Calculated properties

Task: estimate the rev-vdW-DF2 result for CHCHCHCHCH adsorbed on the Mo (110) facet.
Answer: smallest bond length between C of the adsorbate and Mo of the surface 2.16 Å, smallest bond length between H of the adsorbate and Mo of the surface 2.01 Å, C-H bond length of the adsorbed species 1.16 Å and maximum C–C bond distance in the adsorbate 1.44 Å